With r2SCAN, we obtain for a-Ti0.50Si0.50/Si interface model 14 with P_Si in plane 2 (site 1, 4 Si in the first shell) a dopant-induced volume change of -0.510 Å^3, a post-dopant-removal residual energy of 0.00068 eV and an abs(ΔV) remaining after removal of the dopant of 0.069 Å^3.